Q: What does RPBE//rev-vdW-DF2 give for the reaction hfac* → CF3CCHC(CF3)O* + O* on Al-terminated θ-CuAl2(001) (hfac: hexafluoroacetylacetonate) (remark: the surface itself rearranges)?
A: The ETS − EIS, with the adsorbed reactant as initial state is 0.21 eV.

Task: estimate the r2SCAN+rVV10//rev-vdW-DF2 result for the elementary step PH₃* + * → PH₂* + H* on NiSi₂(111) with Si termination (remark: the same calculation in rev-vdW-DF2 missed its lab check).
Answer: ETS − EIS, with the adsorbed reactant as initial state 0.34 eV and apparent activation barrier, referenced to the gas-phase reactant -0.20 eV

Task: estimate the rev-vdW-DF2 result for the reaction CH3CO* → CH3C* + O* on Al/Rh-terminated RhAl(110) (remark: this method missed its lab check).
Answer: ETS − EIS, with the adsorbed reactant as initial state 1.13 eV

Q: What does optB88-vdW//rev-vdW-DF2 give for the reaction CHNH* → CNH* + H* on Si-terminated ZrSi2(021) (axes c < a < b) (remark: the same calculation in rev-vdW-DF2 missed its lab check)?
A: The ETS − EIS, with the adsorbed reactant as initial state is 1.06 eV.

Q: What does r2SCAN+rVV10//rev-vdW-DF2 give for the loss of one O atom from adsorbed MoO₂Cl to the Mo(110) surface, leaving MoOCl* and O*, at an oxygen precoverage of 8.0 atoms per nm² (supercell area of 1.12 nm²) (remark: the same calculation in rev-vdW-DF2 missed its lab check on clean surfaces' barriers; the layer rearranges into a higher form than its reference, and a lower one may exist; the barrier may be too high, as the path starts above the reactants' lowest state; the saddle has no imaginary mode on a rigid slab)?
A: The ETS − EIS, with the adsorbed reactant as initial state is 0.56 eV.

Task: estimate the rev-vdW-DF2 result for the reaction RhCp(CO)* → Rh(CO)* + (Cp)* on Rh(111) (remark: this method missed its lab check; DFT didn't follow the whole path).
Answer: ETS − EIS, with the adsorbed reactant as initial state 0.70 eV

Task: estimate the rev-vdW-DF2 result for C₂H₄(a) → CH₂CH(a) + H(a) on the Cu(111) facet (remark: this method missed its lab check).
Answer: ETS − EIS, with the adsorbed reactant as initial state 1.40 eV and apparent activation barrier, referenced to the gas-phase reactant 0.98 eV

Q: What does rev-vdW-DF2 give for IrAl(110), Al/Ir-terminated: C₂H₆* → 2 CH₃* (remark: this method missed its lab check)?
A: The ETS − EIS, with the adsorbed reactant as initial state is 2.83 eV and the apparent activation barrier, referenced to the gas-phase reactant is 2.61 eV.

Q: What does rev-vdW-DF2 give for HCN(a) → CN(a) + H(a) on the Ru(101̄5) facet (remark: this method missed its lab check)?
A: The ETS − EIS, with the adsorbed reactant as initial state is 0.33 eV and the apparent activation barrier, referenced to the gas-phase reactant is -2.35 eV.

Task: estimate the rev-vdW-DF2 result for BCl₂(a) → BCl(a) + Cl(a) on the Co(0001) facet (remark: this method missed its lab check; the saddle has no imaginary mode on a rigid slab; the saddle is mainly another motion than the bond's breaking).
Answer: ETS − EIS, with the adsorbed reactant as initial state 0.02 eV

Task: estimate the rev-vdW-DF2 result for dissociation of adsorbed CH₂OH into adsorbed HCHO and an adsorbed H atom on Si-terminated IrSi(011) (axes b < a < c) (remark: this method missed its lab check).
Answer: ETS − EIS, with the adsorbed reactant as initial state 0.45 eV

Q: What does optB88-vdW//rev-vdW-DF2 give for the reaction TiHNF* → TiHF* + N* on N/Ti-terminated TiN(100) (remark: the same calculation in rev-vdW-DF2 missed its lab check)?
A: The ETS − EIS, with the adsorbed reactant as initial state is 3.03 eV.